Computed values

UCuBi2 (space group P4/nmm) by HISS (remark: not the ground state) -> computed bandgap energy 0.00 eV
CaPb2Hf3O9 (space group Cmmm), at 1.5 GPa by mBEEF -> computed bandgap energy 3.52 eV
SnCd3SSe3 (space group I4mm) by HSE -> computed bandgap energy 0.00 eV
Cd6SnSSe6 (space group R3m), on the lattice of Pb6SnSSe6 by r²SCAN-L (remark: doubtful: a control may not isolate what it is meant to, or may not be quite as described) -> computed bandgap energy 0.21 eV
Sr2MnReO6 (space group Fm-3m), at 16 GPa by BEEF-vdW (remark: doubtful) -> computed bandgap energy 0.00 eV
Cs2SnCl4I2 (space group I4/mmm) by DD-r²SCANH -> computed bandgap energy 3.50 eV
rhombohedral Ba2MnAl2O6 (space group No. 166) by HSE -> computed bandgap energy 1.51 eV
SrCu2SiS4 (space group I-42m) by HSE -> computed bandgap energy 2.54 eV [experiment: SrCu2SiS4 (trigonal): band gap 3.4 eV]
monoclinic Rb3NbSe3Te (space group No. 8), Cm-ordered, unlike-pair fraction 53% by GGA-PBEsol -> computed bandgap energy 1.72 eV
monoclinic Nb6Cr (space group No. 12), under biaxial strain of +1% in the (010) plane by r²SCAN -> computed bandgap energy 0.00 eV
Nb2CoIrNi8 (space group P-4m2), +1.6% uniaxial strain along [100], other dimensions held by GGA-PBEsol -> computed bandgap energy 0.00 eV
Ti5Te4 (space group I4/m), at 0.5 GPa by LDA -> computed bandgap energy 0.00 eV